Calculated properties

VBGe2 (P3m1) by DFT-r2SCAN → lowest optical phonon frequency at Γ (imaginary shown as negative) 146.9 cm⁻¹